{"compound": "tetragonal Al3P2N", "space_group": "P-4m2", "method": "DFT-PBEsol", "Debye temperature (elastic) [K]": 615.0}
{"compound": "tetragonal AlRb2H5", "space_group": "P4/mmm", "method": "DFT-PBEsol", "Debye temperature (elastic) [K]": 322.6}
{"compound": "orthorhombic BeNaN", "space_group": "Cmce", "method": "DFT-PBEsol", "Debye temperature (elastic) [K]": 604.2}
{"compound": "monoclinic In3Hg2CdSb3O3", "space_group": "Cm", "method": "DFT-PBEsol", "Debye temperature (elastic) [K]": 135.3}
{"compound": "monoclinic ScGaInAsS3", "space_group": "Cm", "method": "PET-MAD-S 1.6 (machine-learned potential)", "Debye temperature (elastic) [K]": 212.6}
{"compound": "rhombohedral Sn2GeSi", "space_group": "R3m", "method": "DFT-PBEsol", "Debye temperature (elastic) [K]": 267.7}
{"compound": "orthorhombic GaAg2SrGe", "space_group": "Imm2", "method": "DFT-PBEsol", "Debye temperature (elastic) [K]": 222.3}
{"compound": "monoclinic Cr5Ti", "space_group": "C2/m", "method": "DFT-PBEsol", "Debye temperature (elastic) [K]": 528.3}
{"compound": "orthorhombic V2NbTaN4", "space_group": "Pmm2", "method": "DFT-PBEsol", "Debye temperature (elastic) [K]": 790.6}
{"compound": "hexagonal AlCaSbO", "space_group": "P6_3mc", "method": "DFT-PBEsol", "Debye temperature (elastic) [K]": 343.0}
{"compound": "MgCuAl", "space_group": "Imma", "method": "DFT-PBEsol", "Debye temperature (elastic) [K]": 494.7}
{"compound": "monoclinic Ni2Pt2V", "space_group": "C2/m", "method": "DFT-PBEsol", "Debye temperature (elastic) [K]": 376.9}
{"compound": "rhombohedral Zn3BeS3Se", "space_group": "R3m", "method": "DFT-PBEsol", "Debye temperature (elastic) [K]": 376.2}
{"compound": "tetragonal InIr2Ti", "space_group": "P4/mmm", "method": "DFT-PBEsol", "Debye temperature (elastic) [K]": 336.3}
{"compound": "Rh4GaAlSn2", "space_group": "Pmmm", "method": "DFT-r2SCAN", "Debye temperature (elastic) [K]": 324.6}
{"compound": "tetragonal InLa2Ge", "space_group": "P4/mmm", "method": "DFT-PBEsol", "Debye temperature (elastic) [K]": 228.3}
{"compound": "rhombohedral Sn2LiNaF6", "space_group": "R3", "method": "DFT-PBEsol", "Debye temperature (elastic) [K]": 174.7}
{"compound": "monoclinic SnSiO4", "space_group": "P2/c", "method": "DFT-PBEsol", "Debye temperature (elastic) [K]": 703.5}
{"compound": "orthorhombic Ga5P3Se3", "space_group": "Pmm2", "method": "DFT-PBEsol", "Debye temperature (elastic) [K]": 315.9}
{"compound": "orthorhombic WTi2HfN4", "space_group": "Pmm2", "method": "DFT-PBEsol", "Debye temperature (elastic) [K]": 629.1}
{"compound": "tetragonal lithium tetraiodoaluminate", "space_group": "I-4", "method": "DFT-HSE06", "Debye temperature (elastic) [K]": 84.04}
{"compound": "orthorhombic VCdO3", "space_group": "Cmcm", "method": "DFT-HSE06", "Debye temperature (elastic) [K]": 324.3}
{"compound": "orthorhombic Au3Ba2Ge", "space_group": "Pmm2", "method": "DFT-PBEsol", "Debye temperature (elastic) [K]": 154.6}
{"compound": "tetragonal ZnLiKSe2", "space_group": "I-4m2", "method": "DFT-PBEsol", "Debye temperature (elastic) [K]": 235.1}